Simulation summary

When AlGa3P3As (No. 38) is calculated with r2SCAN+D3(BJ), the V/N is 21 Å³/atom.
We ran r2SCAN on Li2PbI4 (C2/m) and found that its static dielectric constant ε0 is 10.
When Al3Si (No. 221) (in the unit cell of Al3Ge) is calculated with PBEsol+D3(BJ) (remark: doubtful), the density of electronic states g(E) within roughly 0.2 eV on either side of the Fermi level is 0.449 states/eV per atom and the average vF is 9.998 10⁵ m/s.
When LaSrPS (No. 160) is calculated with TM, the formation energy is -1.9 eV atom⁻¹.
We ran HISS on Al3Ga2Sc (No. 115) and found that its calculated energy gap is 0.0 eV.
When TaN2F4 (P-1) (+1.5% uniaxial strain along [001]) is calculated with rVV10 (remark: without LO-TO splitting), the highest Γ-point phonon frequency is 2317 cm⁻¹.
When zinc metagermanate ilmenite is calculated with HSE03, the maximum zone-centre vibrational frequency of the computational cell is 717.9 cm⁻¹.
When Ba3MgO4 (Pmmm) is calculated with r2SCAN, the formation energy is -2.6 eV atom⁻¹.
When Ga2Li2ScCa (No. 164) (+4.5% equibiaxial strain in (0001), other strain components zero) is calculated with r2SCAN (remark: without LO-TO splitting), the highest Γ-point phonon frequency is 348 cm⁻¹.
When Bi3SbS4Te2 (No. 8) is calculated with HSE06+D3(BJ), the V/N is 27 Å³/atom.
We ran LDA on AgZn5 (No. 123) and found that its lowest optical-branch frequency at the BZ center (negative for an imaginary mode) is 68.37 cm⁻¹.
We ran PET-OMAD-S (machine-learned potential) on SnGe5SiC (No. 6) and found that its polycrystalline shear wave velocity is 2.847 km s⁻¹ and its Debye temperature from elastic wave velocities is 344.8 K.